Computed values

TiV7 (R-3m), neutral V-on-Ti antisite, 32-atom cell | DFT-r2SCAN | mean outward relaxation of the nearest neighbours around the defect -0.035 angstrom | max. displacement of host atoms 0.080 angstrom
NbSnS3Se (P3m1), P-for-S substitution (P_S) (site 6 of 6), sublattice concentration 1/18 | rVV10 | ΔE_sub 1.30 eV
ZrVO4 (C2/m), neutral interstitial Ar atom (Ar_i), calculated in a cell of 36 atoms | PBE0 | calculated largest energy gap near the Fermi level 3.843 eV | calculated energy separation between the highest filled and lowest empty states 3.843 eV | net spin magnetization integrated over the cell 6 Bohr magnetons | maximum site-projected spin moment 0.793 Bohr magnetons
Sc2Fe3Cu (P63/mmc), (10-10) surface, 4.2 Å film | PBEsol+DMFT | maximum long-time d-shell magnetic moment in the paramagnetic phase 2.268 Bohr magnetons | maximum instantaneous local moment of a d shell 2.551 Bohr magnetons
TiAl3, thin film exposing the (111) face, ~11 Å thick, outermost Al replaced by Pt | DFT (LDA) | WF 4.75 eV
Sr2CoGe2O7 (P-421m), neutral antisite Co on the Sr sublattice (Co_Sr), 48-atom cell, chemical potentials of the pure elements | optPBE-vdW (remark: doubtful: it includes the strain energy of another functional's geometry) | E_form 6.98 eV
BaMg2S3 (Immm), (010) surface, 7.7 Å film | DFT-HSE06 | calculated energy gap 2.53 eV
Ga6PSb4As (C2) | PBE0-1/3 | calculated energy gap 1.99 eV
La2Ni2Au (Cmmm) | MACE-MPA-0 (machine-learned potential) | average volume per atom 21.9 Å3/atom
SrMg2Ag2Sn2 (R-3m), neutral antisite Sr on the Mg sublattice (Sr_Mg), calculated in a cell of 28 atoms | DFT-PBEsol | mean outward relaxation of the nearest neighbours around the defect 0.149 angstrom | max. displacement of host atoms 0.442 angstrom
(100)-oriented CaCoPdGe2 surface (I-4m2), film 6.1 angstroms in thickness | DFT-r2SCAN (remark: doubtful) | WF 3.88 eV
(110)-oriented HfTiCu surface (P4/nmm), film 4.3 angstroms in thickness | HISS (remark: doubtful: it includes the strain energy of another functional's geometry) | surface energy 2.13 J m-2
Ta2Mo3 (R-3m) | DFT-r2SCAN | average volume per atom 16.5 Å3/atom
stannite Cu2HgSiTe4, Pb-for-Si substitution (Pb_Si), sublattice concentration 1/4 | vdW-DF3-opt2 (remark: doubtful: it includes the strain energy of another functional's geometry) | ΔE_sub 0.25 eV
Mg2Pt3Al (Cmmm) | DFT-PBEsol | ΔEf -0.92 eV/atom
UNi4Sn (F-43m) | OFR2 | electronic density of states near the Fermi level (within about 0.4 eV) 1.230 states/eV per atom | spin polarisation near the Fermi level 45.14 % | maximum site-projected spin moment 1.317 Bohr magnetons
HfCoAl2, (001) film, about 13 Å thick (on the ordered crystal's own axes), with In for the outermost Al | DFT-PBEsol | average nearest-neighbor distance 2.496 angstrom | thickness d from the bottommost to the topmost atom 12.89 angstrom | nearest-neighbor distance between a substituted site and the rest of the film 2.622 angstrom
Pt2PdGe (Fmmm), Cu-for-Pt substitution (Cu_Pt) (13-fold site), sublattice concentration 1/16 | DFT-r2SCAN | ΔE_sub 0.24 eV
AuCu4MgZn3 (Fmm2) | DFT-PBEsol | average volume per atom 13.4 Å3/atom
Ca3Pt2Ni7 (R-3m), neutral Ni-on-Pt antisite, 36-atom cell | DFT-r2SCAN (remark: doubtful) | net spin magnetization integrated over the cell 8.698 Bohr magnetons
Ca4MgSe5 (R-3m), neutral Ca vacancy (V_Ca) (site 1 of 2), 30-atom cell, chemical potentials of the pure elements | r2SCAN+D3(BJ) | E_form 7.50 eV
VNiP (P-62m), Cu-for-Ni substitution (Cu_Ni), sublattice concentration 1/9 | DFT-PBEsol (remark: doubtful: the average over energy may be far from the value at the Fermi level itself, and can even change the other way) | electronic density of states near the Fermi level (within about 0.4 eV) 0.912 states/eV per atom
BaAgGa6 (P4/mmm), neutral Ba vacancy (V_Ba), 32-atom cell, chemical potentials of the pure elements | DFT-r2SCAN | E_form 3.33 eV
CdGa2Se2Te2 (C2) | GW (G₀W₀@r2SCAN) | calculated largest energy gap near the Fermi level 2.037 eV | calculated energy separation between the highest filled and lowest empty states 2.037 eV